Simulation summary

| Crystal | Case | Theory | ZPE correction [eV] |
|---|---|---|---|
| gaseous Mo(CO)5(thf)⁺ | doublet, cation of: pentacarbonyl(tetrahydrofuran)molybdenum | ωB97X-D3(BJ) | 4.382 |